crystal; symmetry; functional; bulk elastic modulus [GPa]
Bi3InTe4; R-3m; r²SCAN+rVV10; 34
SrCdS2; Pnma; r2SCAN; 50
NiRh2Zn3; P4/mmm; r2SCAN; 187
PbGe3; P-4m2; r²SCAN+rVV10; 55
Ca5Ni2P; I4/mcm; r2SCAN; 42
Ti2VO5; Cmcm; r²SCAN+U; 190
AgZn3GaS5; P1; r²SCAN+rVV10; 77
LaSeS; P2_1/c; r²SCAN+rVV10; 74
LiTaTeO6; R3; r²SCAN+rVV10; 126
SrSn3S4; R-3m; r²SCAN+rVV10; 60
Y5Zn2; C2/c; r2SCAN; 34
BaPtTeO6; P312; r2SCAN; 103